First-principles data

* BaCaSiO4 in Pnma, (011) surface: r²SCAN surface energy 0.99 J/m^2
* Ti3TaC3N in Pm-3m, (100) facet: r²SCAN surface energy 1.68 J/m^2
* Bi4Cu4O4S5 in P4/mmm, (001) surface: r²SCAN+rVV10 surface energy 0.21 J/m^2
* TiMoN2 (titanium molybdenum nitride) in Imm2, (013) facet: r²SCAN surface energy 2.88 J/m^2
* Rb4AsCl3 in P21, (101) facet: r²SCAN+rVV10 surface energy 0.23 J/m^2
* intermetallic Zr4CuAl7 in P2/m, (001) facet: r²SCAN surface energy 1.97 J/m^2
* W4C3O2 in R-3m, (11-23) facet: r²SCAN surface energy 3.57 J/m^2
* intermetallic Co2Rh in I4/mmm, (101) facet: r²SCAN surface energy 2.48 J/m^2